Calculated properties

[PET-OMat-S (machine-learned potential)] rhombohedral Nb3Ru4Zn in R-3m, rhombohedral: bulk modulus K = 214 GPa
[PET-OMAD-S (machine-learned potential)] V2B in I4/mcm: bulk modulus K = 220 GPa
[PET-OMat-S (machine-learned potential)] tetragonal LaRhNiSnSb in P4/nmm, tetragonal: bulk modulus K = 103 GPa
[SevenNet-l3i5 (machine-learned potential)] trigonal IrNiCoCu in P3m1, trigonal: bulk modulus K = 200 GPa
[hybrid DFT (HSE06)] tetragonal Pt5Sn2 in P4/mmm, tetragonal: bulk modulus K = 195 GPa
[SevenNet-l3i5 (machine-learned potential)] tetragonal Ti6CoPd in I4/mmm, tetragonal (remark: doubtful: it relaxed to a cell whose proportions differ from the given one's by over 8%): bulk modulus K = 133 GPa
[DFT (r2SCAN)] TaV2N3 in R32: bulk modulus K = 351 GPa
[MACE-MPA-0 (machine-learned potential)] orthorhombic CsMg3CdP3 in Pmm2, orthorhombic, in the CsMg3CdAs3 lattice: bulk modulus K = 25 GPa
[hybrid DFT (HSE06)] tetragonal K2HgTiSe4 in I-42m, tetragonal: bulk modulus K = 23 GPa
[PET-OMat-S (machine-learned potential)] trigonal ordered PbSe0.8Te0.2 in P-3m1, trigonal: bulk modulus K = 35 GPa
[hybrid DFT (HSE06)] cubic LaNi4Ag in F-43m, cubic: bulk modulus K = 126 GPa
[MACE-MPA-0 (machine-learned potential)] orthorhombic ScRu2BP in Cmcm, orthorhombic, in the YRu2BP lattice: bulk modulus K = 145 GPa
[hybrid DFT (HSE06)] Pt2ZnPb2 in P-3m1: bulk modulus K = 52 GPa
[PET-OMAD-S (machine-learned potential)] LiNbPt2 in P4/mmm: bulk modulus K = 126 GPa
[DFT (PBEsol)] monoclinic V8CrTa in C2/m, monoclinic: bulk modulus K = 203 GPa
[DFT (PBEsol)] HgFeRh4Al2 in P4/mmm: bulk modulus K = 207 GPa
[PET-OMat-S (machine-learned potential)] rhombohedral Sn2Ge3S2Se3 in R3m, rhombohedral: bulk modulus K = 33 GPa
[DFT (PBEsol)] CsAcTe2 in P63/mmc: bulk modulus K = 25 GPa
[PET-OMat-S (machine-learned potential)] monoclinic GaAlBSb3 in Cc, monoclinic, P1 configuration, 71% heteroatomic pairs: bulk modulus K = 57 GPa
[DFT (r2SCAN)] Y2Ga3 in Cmcm: bulk modulus K = 77 GPa
[GFN1-xTB (tight binding)] tetragonal InAl4P4As in I-4, tetragonal: bulk modulus K = 69 GPa
[MACE-MPA-0 (machine-learned potential)] tetragonal La2HfN2S2 in I4/mmm, tetragonal: bulk modulus K = 99 GPa
[DFT (r2SCAN)] orthorhombic BaCa2Pb in Cmcm, orthorhombic: bulk modulus K = 21 GPa
[PET-OMat-S (machine-learned potential)] tetragonal Co9ZnGa2 in P4/mmm, tetragonal: bulk modulus K = 173 GPa
[DFT (PBEsol)] rhombohedral NbAl5 in R32, rhombohedral: bulk modulus K = 111 GPa
[DFT (PBEsol)] orthorhombic Pd2CdAuZn in Cmcm, orthorhombic: bulk modulus K = 150 GPa
[PET-OMat-S (machine-learned potential)] Fe5Pt4Mn in P4/mmm: bulk modulus K = 53 GPa
[PET-OMAD-S (machine-learned potential)] trigonal Sc2CuAl3 in P3m1, trigonal, in the Sc2CuGa3 lattice: bulk modulus K = 99 GPa
[DFT (PBEsol)] rhombohedral Co2AgSn4 in R-3m, rhombohedral: bulk modulus K = 103 GPa
[MACE-MPA-0 (machine-learned potential)] CuPdNi2Al2 in Amm2: bulk modulus K = 148 GPa
[HSE06+D3] hexagonal xenon in P6_3/mmc, hexagonal, pressure: 1.5 GPa: bulk modulus K = 9 GPa [measured: Xe (fcc, Fm-3m) at ambient pressure: bulk modulus 3.6 GPa]
[DFT (r2SCAN)] orthorhombic LaZr2Si in Cmcm, orthorhombic (remark: doubtful: the cell is unstable against strain in DFT): bulk modulus K = 63 GPa